Computed values

[r2SCAN] TiSi in No. 62, cobalt diffusion by exchange with a vacancy, Si-site substitution plus Si vacancy, b < c < a cell convention: Bader charge of Co (at the transition state) = -1.48 e, magnetic moment of Co (at the transition state) = 0 μB, relaxation volume (at the transition state) = 3.2 Å³, shortest Co-Si distance (at the transition state) = 2.28 Å, shortest Co-Ti distance (at the transition state) = 2.29 Å
[r2SCAN] additional cobalt atom in the amorphous GeS₂ matrix, charge state q = +2, lowest-energy site per supercell, averaged over supercells (remark: a learned potential made the glass; the guest binds to a flaw of the glass in some cells): Bader charge of Co = 0.94 e, net spin moment = 3 μB